r2SCAN+rVV10 predicts that N_i^{0} in AlSc4N5 (C2/m) (pure-element reservoirs, 30-atom supercell) (remark: doubtful: it includes the strain energy of another functional's geometry) has a defect formation energy of 3.37 eV. PBEsol gives Zn_Cd^{0} in ZnCdSSe (Pmm2) (biaxially strained by +0.75% in the (100) plane (tetragonal {100}), cell of 32 atoms, relative to the elemental phases) a defect formation energy of -0.20 eV. r2SCAN gives V_Al^{0} in 2H-AlN ((0001) biaxial strain ε = +2.4%, 48-atom cell, N-rich limit) (remark: doubtful: it includes the strain energy of another functional's geometry) a defect formation energy of 6.10 eV. LDA predicts that V_Ti^{0} (next to 2 C and 4 N) in Ti2CN (P4/mmm) (pure-element reservoirs, 32-atom supercell) (remark: doubtful: it includes the strain energy of another functional's geometry) has a defect formation energy of 6.08 eV. PBEsol gives V_P^{0} (next to 4 Al) in Al2GaIn2P5 (I-4m2) (pure-element reservoirs, 30-atom supercell) a defect formation energy of 4.16 eV. MACE-MPA-0 (machine-learned potential) predicts that V_C^{0} in Sc2CS (R3m) (pure-element reservoirs, 28-atom supercell) has a defect formation energy of 0.07 eV. LAK predicts that Cu_i^{0} in SnZn4SiO8 (I-4) (pure-element reservoirs, 28-atom supercell) (remark: doubtful: it includes the strain energy of another functional's geometry) has a defect formation energy of 3.21 eV. PBEsol predicts that V_Ga^{0} (site 2 of 3) in AlGa6InN8 (P-42m) (pure-element reservoirs, 32-atom supercell) (remark: doubtful: it includes the strain energy of another functional's geometry) has a defect formation energy of 7.53 eV. PET-MAD-S 1.6 (machine-learned potential) gives a neutral Ge vacancy in GeSi5 (I-4m2) (30-atom cell, Ge-rich) a defect formation energy of 3.85 eV. MACE-MPA-0 (machine-learned potential) predicts that V_Nb^{0} in MoNbCN (P3m1) (pure-element reservoirs, 36-atom supercell) has a defect formation energy of 2.28 eV. LDA gives Se_i^{0} in Mo2Se3Te (Pmn21) (pure-element reservoirs, 24-atom supercell) (remark: doubtful: it includes the strain energy of another functional's geometry) a defect formation energy of 2.58 eV. PBE predicts that V_Ir^{0} in IrTiO4 (Cmmm) (pure-element reservoirs, 24-atom supercell) has a defect formation energy of 3.02 eV. MACE-MPA-0 (machine-learned potential) predicts that P_As^{0} in Al4P3As (Amm2) ((001) biaxial strain ε = -1.2%, 32-atom cell, relative to the pure elements) has a defect formation energy of -0.41 eV. PBE predicts that V_O^{0} in Fe2ZnO4 (I41/amd) (pure-element reservoirs, 28-atom supercell) (remark: doubtful) has a defect formation energy of 2.74 eV. SevenNet-l3i5 (machine-learned potential) predicts that a neutral O interstitial in HfTi2C3 (P-3m1) (24-atom cell, from the pure elements) has a defect formation energy of 0.94 eV. PBEsol predicts that V_P^{0} in AlInAsP (Pmm2) (pure-element reservoirs, 32-atom supercell) has a defect formation energy of 3.18 eV.